According to PBEsol on HSE06 geometries, Li at an interstitial site next to a substitutional Pt dopant (Li(i)–Pt(Si)) in diamond cubic silicon [Fd-3m] (net charge -1, S = 1 spin state, roughly Cs-symmetric) (remark: the ground state is unsure; sensitive to the k-mesh) has a combined contribution of all lithium atoms to the net spin magnetisation of 0.03 electrons, a combined contribution of all platinum atoms to the net spin magnetisation of 0.28 electrons and a combined contribution of all silicon atoms to the net spin magnetisation of 1.69 electrons.